Compound; Symmetry; Functional; Result
calcium platinum tungsten oxide CaPtWO₆; No. 149; vdW-DF-C09; enthalpy of formation -2.06 eV atom⁻¹
BaTa2As2O11; R-3m; HSE06; calculated smallest direct gap 4.418 eV
Ta-Mn compound TaMn₂; No. 139; SCAN; "DOS within ~0.2 eV of EF 1.224 states/eV per atom; mean Fermi velocity ⟨vF⟩ 2.846 10⁵ m/s"
indium gallium aluminum antimonide InGa₂AlSb₄; No. 25; r2SCAN; enthalpy of formation -0.23 eV atom⁻¹